formula & case & theory & remark & Bader charge of W (ground state) [e] & Bader charge of W (with the core hole, counting its charge) [e] \\
\hline
adsorbate-free W (110) facet & surface W atom (bonded to 10 W, and to C of the adsorbate; level with the adsorbate-free surface's top heavy atom) beside intact adsorbed CO2, coverage 0.88 per nm² & r²SCAN on r²SCAN+rVV10 geometries & at best metastable, as a reacted form is lower & 0.26 & -0.33 \\